Q: What does LDA give for cubic Mo6 Ni1 Rh1 (space group Pm-3)?
A: The theoretical energy band gap is 0.00 eV.

Task: estimate the HSE06 result for a (101) slab of tetragonal Co1 Rh1 Ta4 (space group P4/mcc) (7.8 Å thick film).
Answer: theoretical energy band gap 0.00 eV

Task: estimate the HISS+SOC result for a (110) slab of cubic H6 Ru1 Sr2 (space group Fm-3m) (10.6 Å thick film).
Answer: theoretical energy band gap 3.44 eV

When bulk Ag2SO3 (P21/c) is measured, the optical gap is 3.31 eV (powder, UV-vis diffuse reflectance).
Task: estimate the HSE06 result for the (001) surface of Ag2SO3 (space group P21/c) (14.1 Å film).
Answer: theoretical energy band gap 3.71 eV

Task: estimate the r²SCAN result for a (111) slab of cubic Bi1 Cs2 F6 (space group Fm-3m) (21.5 Å thick film).
Answer: theoretical energy band gap 0.00 eV

Task: estimate the HSE06 result for the (110) surface of Y2ScZn (space group P4mm) (7.3 Å film).
Answer: theoretical energy band gap 0.00 eV

Q: What does MS-PBEl give for a (010) slab of orthorhombic In6 La5 Y1 (space group Immm) (7.7 Å thick film)?
A: The theoretical energy band gap is 0.00 eV.

Q: What does PBEsol give for a (11-20) slab of trigonal Al2 B1 Ga1 P4 (space group P3m1) (3.7 Å thick film)?
A: The theoretical energy band gap is 1.30 eV.